Calculated properties

At the r²SCAN level, Ta2Cr3Si(20-21) [P63/mmc, #194] (no spin) shows a surface energy per unit area of 3.41 J/m².
According to r2SCAN+rVV10, SnP2Se6(0001) [R3, #146] has a surface energy per unit area of 0.14 J/m².
At the r²SCAN level, Fe13Ge2(212) [P-1, #2] shows a surface energy per unit area of 2.15 J/m².
According to r²SCAN, MnCo6Si(011) [Amm2, #38] has a surface energy per unit area of 2.37 J/m².
At the r²SCAN level, La2Cu2Al(110) [C2/c, #15] shows a surface energy per unit area of 0.98 J/m².
At the r2SCAN+rVV10 level, the (101) surface of Ba2SrO3 [Immm] shows a surface energy per unit area of 0.78 J/m².
At the r²SCAN level, La2Rh2Sn(110) [P4/mbm, #127] shows a surface energy per unit area of 1.01 J/m².
According to r²SCAN, the (112) surface of Ca2AgGa7 [P-4m2] has a surface energy per unit area of 0.79 J/m².
At the r²SCAN level, FeAu4(110) [I4/m, #87] shows a surface energy per unit area of 1.19 J/m².
According to r²SCAN, LaBiO4(11-1) [C2/c, #15] (remark: may be polar) has a surface energy per unit area of 0.97 J/m².
At the r2SCAN+rVV10 level, Cd4Se3S(230) [Pmn21, #31] shows a surface energy per unit area of 0.46 J/m².
At the r²SCAN level, Ag2HgGeSeS3(001) [Cm, #8] (remark: may be polar) shows a surface energy per unit area of 0.87 J/m².